Computed values

## KMgAlIrO6 (P312)
r2SCAN+rVV10 results
remark: the magnetic order is undecided
net moment: 0.00 μB/atom